[r²SCAN] Li6CaBiSb2 (space group Immm), no spin: V/N = 23 Å^3/atom